| crystal | space group | system | functional | remark | result | expt. |
|---|---|---|---|---|---|---|
| fcc silver | - | uniaxial strain ∥ [111]: +0.8% | SCAN | - | N(E) within ~0.2 eV of EF 0.255 states/eV per atom; average band velocity magnitude at EF 14.76 10⁵ m/s; free-carrier plasma energy averaged over all directions 9.357 eV; ab-plane unscreened plasma frequency 9.367 eV; intraband plasma energy for polarisation parallel to the c axis 9.337 eV; orientation-averaged ρλ product 8.447 10⁻¹⁶ Ω m² | unstrained Ag (Fm-3m): plasma energy = 9.2 eV (optical constants), plasma energy = 9.01 eV, plasma energy = 9.1 eV (Drude model parameter) |
| MgPb2Sn2S5 | R3m | - | OFR2 | - | N(E) within ~0.2 eV of EF 0.018 states/eV per atom | - |
| K2AuCuS2 | C2/m | same cell size and shape as K2AuCuSe2 | DSH | - | calculated band gap Eg 3.55 eV | - |
| Ba2SiS2Se2 | P2_1/m | - | r2SCAN meta-GGA | - | lattice constant a 6.928 Å; length of lattice vector b 6.849 Å; cell parameter along the c axis 9.051 Å; mass density 4.282 g/cm³; mean distance to the closest neighbouring atom 2.475 Å; β angle of the conventional unit cell 108.6 degrees | - |
| PbLaZnNbO6 | R3 | - | r2SCAN meta-GGA | - | bulk modulus B 120 GPa | - |
| ilmenite-type MnNiO3 | - | - | DFT (PBEsol) | - | maximum spin magnetic moment on a single atom 2.265 μ_B | ordered moment = 2.2 μB (for Mn, neutron diffraction) |
| TiSnO4 | I-4m2 | - | r2SCAN meta-GGA | doubtful: two programs disagree under PBEsol | mean κ_lat (T = 300 K) 11.00 W/(m K); basal-plane (⊥ c) lattice thermal conductivity at T = 300 K 13.41 W/(m K); lattice thermal conductivity in the c direction at 300 K 6.178 W/(m K); mean phonon thermal conductivity κph at 300 K, excluding phonon-isotope scattering 11.09 W/(m K) | - |
| CuZnHgBS4 | I-4 | - | MACE-MPA-0 (machine-learned potential) | without LO-TO splitting | ω_max(Γ) 549 cm^-1 | - |
| KTlAu4Nb2S8 | Pm | - | HSE06 hybrid DFT | - | formation energy -0.64 eV atom⁻¹ | - |
| TaRu3 | P6_3/mmc | - | r2SCAN meta-GGA | - | formation energy -0.19 eV atom⁻¹ | - |
| Au2ZnGeTe4 | I-4 | - | PET-OMat-S (machine-learned potential) | without LO-TO splitting | ω_max(Γ) 191 cm^-1 | - |
| MgZnNa2F6 | Fm-3m | - | DFT-LDA | - | formation energy -2.99 eV atom⁻¹ | - |
| YPt5Te | P4/mmm | - | HISS | - | N(E) within ~0.2 eV of EF 0.321 states/eV per atom | - |
| CaYZn2Ge2 | P-3m1 | - | r2SCAN meta-GGA | - | N(E) within ~0.2 eV of EF 0.329 states/eV per atom; Voigt–Reuss–Hill shear modulus 49.51 GPa; isotropic Young's modulus in the Voigt–Reuss–Hill (VRH) scheme 119.9 GPa; elastic tensor component C11 175.6 GPa; elastic tensor component C12 40.54 GPa; elastic tensor component C13 33.11 GPa | - |
| LiRu | P-6m2 | - | DFT (PBEsol) | - | cell volume per atom 13.1 Å³/atom | - |
| TiNbAl | P6_3/mmc | - | OFR2 | - | N(E) within ~0.2 eV of EF 0.445 states/eV per atom | - |